Simulation summary

ScSi(021) (No. 63), outer planes as cut: Si/Sc/Sc/Si at depths of 0.0/1.1/1.3/2.4 Å, axes: 4.0 × 9.9 × 3.7 Å
functional: r2SCAN+rVV10//rev-vdW-DF2
remark: not checked against measurements
work function Φ: 4.49 eV

atomic Cl adsorbed on amorphous Si3N4 with 4.3 NH2 and 4.3 NH per nm², coverage 0.86 per nm²
functional: r2SCAN+rVV10
remark: one small patch, and a learned potential made the glass; the surface is metastable, as it has a lower form; a bond of the surface opens
adsorbate net charge from Bader analysis: -0.81 e
vacuum level shift ΔE_vac due to adsorption: 0.38 eV
unsigned net spin moment of the adsorbate by Hirshfeld population analysis: 0.00 μ_B

substrate-free Hf0.5Zr0.5O2 film 6 cation layers thick, cut parallel to the (001) plane of the tetragonal P42/nmc crystal, indexed on a 3.6 × 3.6 × 5.2 Å cell, Hf and Zr in alternate planes, with 2 H2O taken up on each face per 26 Å² cell
functional: HSE06 on r2SCAN+rVV10 geometries
remark: not checked against measurements; it may have no barrier to the lower form; sensitive to the arrangement of H; only metastable
unsigned vacuum potential jump ΔV_vac between opposite faces: 0.00 eV
shift in bulk-based ionization potential from the bare-slab value (averaged over both surfaces): -1.65 eV

elementary step NiCl2* + Si* ⟶ NiCl* + SiCl* on Ni-terminated δ-phase Ni2Si(100) (axes b < a < c)
functional: optB88-vdW//rev-vdW-DF2
remark: this method puts whole depositions too far uphill; the surface itself rearranges
ΔEr (each adsorbed species calculated separately): 0.05 eV

W_In-H complex near the amorphous Al2O3/bixbyite In2O3(001) interface, 0.9 Å into the bixbyite In2O3 from interface 1
functional: HSE
remark: one site in one model; shallow levels aren't counted; the passivant doesn't stay bonded at the defect; its depth differs with its charge
lowest-energy charge state when the Fermi level lies at the valence band edge of bixbyite In2O3: 4 e
energetically favoured charge state with the Fermi level at the CB edge of bixbyite-phase In2O3: 3 e

anatase O2Ti (No. 141), iron replacing titanium (Fe_{Ti}), charge +1, spin 3/2, about D2d symmetry, nucleus: O with 3 Ti at 1.93 to 1.98 Å, 3.87 Å from the atom with the most spin, mean of 8 alike
functional: HSE
remark: a lower, rearranged state exists
¹⁷O Fermi contact term: -0.18 MHz
oxygen-17 anisotropic hyperfine constant b, defined by A∥ = a + 2b: -0.27 MHz
¹⁷O nuclear quadrupole coupling e²Qq/h: -1.27 MHz
EFG asymmetry parameter η: 0.56
site spin magnetisation (Voronoi-cell integration): 0.002 electrons
p-projected spin magnetization within the atom's PAW sphere: 0.002 electrons

bare Mo(110), O atom (bonded to 3 Mo of the surface) of the adsorbed product of the step OMe* → O* + CH3* (earlier: OMe is adsorbed alone), coverage 0.89 per nm²
functional: RPBE ΔSCF on r2SCAN+rVV10 geometries
remark: not checked against measurements; the product may have lower forms
core-level O 1s binding-energy shift (relative to O bonded to H and C in gaseous MeOH, after adding the adsorbate-free surface's work function): -4.30 eV

gas-phase reaction TiI4 + HF → TiFI3 + HI
functional: ωB97M-V//PBE0-D3(BJ)
remark: not checked against measurements; unsure, as CCSD(T) disagrees
ΔH_298K for the reaction: -39.7 kJ/mol
ΔG_rxn at 298 K and 1 bar: -47 kJ/mol
ΔG_rxn at 500 K and 1 bar: -53 kJ/mol
ΔG_rxn at 700 K and 1 bar: -59 kJ/mol